First-principles data

With r2SCAN+rVV10, we obtain for a bilayer of GaSe-type GaInTe2 (Te-In-Ga-Te from the bottom) on GaSe-type GaInTe2 (Te-Ga-In-Te from the bottom) with its upper layer shifted 5/6 of the cell's long diagonal from AbbA AccA stacking (sites lettered from the bottom, anions in capitals, AbbA BaaB is at 1/3) (remark: not checked against measurements) an energy vs. the AbbA BaaB stacking of 56.93 meV per unit cell and a vertical separation between the closest atomic planes of neighboring layers of 3.902 Å. With r2SCAN+rVV10, we obtain for a bilayer of GaSe-type In2SeTe (Se-In-In-Te from the bottom) on GaSe-type In2SeTe (Te-In-In-Se from the bottom) with its upper layer shifted 5/12 of the cell's long diagonal from AbbA AccA stacking (sites lettered from the bottom, anions in capitals, AbbA BaaB is at 1/3) (remark: not checked against measurements) an energy vs. the AbbA BaaB stacking of 12.60 meV per unit cell and a vertical separation between the closest atomic planes of neighboring layers of 3.167 Å. With rev-vdW-DF2, we obtain for a bilayer of GaSe-type Ga2SeTe (Se-Ga-Ga-Te from the bottom) in AbbA AccA stacking (stacking notation starts at the bottom, capitals mark anions) (remark: not checked against measurements; sensitive to the choice of valence shells) an energy vs. the AbbA BaaB stacking of 74.38 meV per unit cell and a vertical separation between the closest atomic planes of neighboring layers of 4.026 Å. With rev-vdW-DF2, we obtain for a bilayer of GaSe-type Ga2SSe (Se-Ga-Ga-S from the bottom) on GaSe in AbbA CbbC stacking (stacking notation starts at the bottom, capitals mark anions, common in-plane lattice imposed on the layers) (remark: not checked against measurements; sensitive to the choice of valence shells) an energy vs. the AbbA BaaB stacking of -0.32 meV per unit cell and a vertical separation between the closest atomic planes of neighboring layers of 3.207 Å.